compound & system & functional & remark & result \\
\hline
β-gallium sesquioxide & Be_Ga–In_Ga center, charge 0, spin 1/2, on the Ga site with 4 O at a mean 1.84 Å and the Ga site with 6 O at a mean 2.00 Å, about C1 symmetry, nucleus: Ga with 6 O at 1.91 to 2.10 Å, 2.1 Å from the atom with the most spin & HSE06 hybrid DFT & - & nuclear quadrupole coupling constant (NQCC) of gallium-69 18.8 MHz; asymmetry parameter of the electric-field-gradient (EFG) tensor 0.26; Voronoi spin population of the atom -0.006 electrons; site-projected net spin of s character (PAW sphere) -0.003 electrons; spin-up minus spin-down p occupation in the atom's PAW sphere -0.005 electrons \\
cyclo[CH(SiCl)CHCHCHCH]* + * → cyclo[CH(Si)CHCHCHCH]* + Cl* on Ti5Si3(0001) (Si/Ti-terminated) & - & harmonic transition-state theory on r²SCAN+rVV10//rev-vdW-DF2 & the same calculation in rev-vdW-DF2 missed its lab check on barriers; run without spin, with rev-vdW-DF2's change with spin added; the program warned about an electronic state & log10(k_1/s⁻¹), forward step, T = 200 °C 12.0; log10(k_1/s⁻¹), forward step, T = 300 °C 12.1; log10(k_1/s⁻¹), forward step, T = 400 °C 12.2; 300 °C reverse rate constant per site at unit coverages, log10(k/s⁻¹) 0.7 \\
substitutional Cr on the Mo site with an adjacent H adatom in freestanding single-layer 2H-MoSe2 & - & rev-vdW-DF2 & - & lowest-energy charge state for a mid-gap Fermi level 0.00 e \\
vacant O site near the boundary between HfO2 and GaN(0001) & 0.8 Å into the amorphous HfO2 from interface 1, the Ga face, (0001), of GaN against HfO2, total charge +2, reaction: H in the O vacancy + H on a nearby anion → the vacancy + H2 & r2SCAN meta-GGA & one path at one site in one model; may include a change elsewhere in the stack; not checked against measurements & reverse barrier 0.28 eV \\